DFT results

iPr-dad adsorbed on Si-terminated NiSi2(111), iPr-dad: 1,4-diisopropyl-1,4-diazabutadiene | detailed balance with unit sticking on optB88-vdW//rev-vdW-DF2 (remark: the same calculation in rev-vdW-DF2 missed its lab check on binding energies) | log10 of the rate constant for desorption in s⁻¹ at 200 °C: -10.0 | log10 of the rate constant for desorption in s⁻¹ at 300 °C: -5.0 | log10 of the rate constant for desorption in s⁻¹ at 400 °C: -1.4